DFT results

Crystal	Symmetry	Case	measured	Method	Result
CaBiO₃	R3	pressure: 5 GPa	-	r2SCAN meta-GGA	lattice constant a 5.826 Å; lattice constant c 14.41 Å; density 6.989 g/cm³; mean distance to the nearest neighbour 2.156 Å; shortest distance from O to its first shell of neighbours 2.060 Å; longest distance from O to its first shell of neighbours 2.313 Å
MgZrAuZn	F4̄3m	-	-	r2SCAN meta-GGA	lattice constant a 6.616 Å; density 8.667 g/cm³; mean distance to the nearest neighbour 2.865 Å
PdNi₂Ga	P4/mmm	-1.6% (110) biaxial strain	-	r2SCAN meta-GGA	lattice constant a 3.647 Å; lattice constant c 3.651 Å; density 10.04 g/cm³; mean distance to the nearest neighbour 2.539 Å; shortest distance from Ga to its first shell of neighbours 2.539 Å; longest distance from Ga to its first shell of neighbours 2.617 Å
SnSe	P3m1	+1.2% biaxial strain in the (0001) plane	unstrained SnSe (orthorhombic, Pnma): density = 6.179 g/cm³ (300 K)	r2SCAN+rVV10	lattice constant a 3.968 Å; lattice constant c 4.517 Å; density 5.330 g/cm³; mean distance to the nearest neighbour 2.756 Å; shortest distance from Sn to its first shell of neighbours 2.756 Å; longest distance from Sn to its first shell of neighbours 2.756 Å